First-principles data

Task: estimate the HSE result for Mg2Rh (I4/mmm).
Answer: density of states within about 0.2 eV of the Fermi level 0.253 states/eV per atom and mean Fermi velocity 9.510 10⁵ m/s

Experimentally, Lu2O3 (Ia-3) has an electron affinity of 2 eV.
Task: estimate the r2SCAN+D3(BJ) result for the (0001) surface of Lu2O3 (R-3c) (9.8 Å film).
Answer: electron affinity 1.02 eV

Q: What does r2SCAN+SOC give for cubic Rb3Bi (110) (9.5 Å slab)?
A: The density of states within about 0.2 eV of the Fermi level is 0.586 states/eV per atom.

Q: What does r2SCAN+SOC give for Li substituting for Cu (next to 4 Cu, 4 Mg and 4 Pd) in Mg2Pd3Cu3 (Pmmm) (1 out of 12) (remark: doubtful: it includes the strain energy of another functional's geometry)?
A: The substitution energy is -0.18 eV.

Task: estimate the GGA-PBEsol result for neutral Co on the Ta site in triple perovskite barium cobalt tantalate (supercell size: 30 atoms).
Answer: density of states within about 0.4 eV of the Fermi level 0.328 states/eV per atom, spin polarisation near the Fermi level -86.64 %, net spin moment of the cell 8 μB and largest spin moment on one atom 2.750 μB

Q: What does GGA-PBEsol give for the (001) surface of ScInZnSe3 (P21/m) (9.7 Å film)?
A: The ionization energy is 5.09 eV.

Task: estimate the HSE result for a neutral vacant Si site (5-fold site) in BaPtSi3 (I4mm) (supercell size: 25 atoms).
Answer: density of states within about 0.4 eV of the Fermi level 0.265 states/eV per atom

Task: estimate the r²SCAN result for ZrAgZnSn (Pmmm).
Answer: lattice constant a 4.114 Å, lattice constant b 4.225 Å and lattice constant c 4.390 Å